DFT results

Within r²SCAN+rVV10, the etch step (*O)3Si(OH) + H3PO4(g) → (*O)2Si(OH)(OPO(OH)2) + *OH (H3PO4 breaking the Si-O back bond) on amorphous SiO2 with a surface OH concentration of 4.1 × 10¹⁴ cm⁻² (Si site with initial Si-O bond lengths of 1.59, 1.62, 1.64 and 1.65 Å, cleavage of the 1.65 Å bond, 1.45 nm² surface cell) (remark: this method missed its lab check on barriers; a higher saddle may lie on the way; one patch of a glass that a learned potential made; one site of one small amorphous model; the surface is metastable, as it has a lower form) is found to have a reaction barrier measured from the adsorbed initial state of 1.11 eV, a ΔE_TS vs. isolated reactants of -0.36 eV and an E_a,rev of 1.03 eV.

The etch step (*Si)(*SiH)SiF2 → the surface without it + SiF2(g) (SiF2 leaving; once the site has reacted with 1 HF) on Si(110):H (1 H per top Si) (in-plane cell area of 1.25 nm²) was studied in HSE06-D3(BJ)//r²SCAN+rVV10 with a ωB97M-V cluster correction (remark: r2SCAN+rVV10 missed its lab check on barriers), where its E_a equals 2.30 eV and its reverse barrier from the adsorbed products equals 0.91 eV.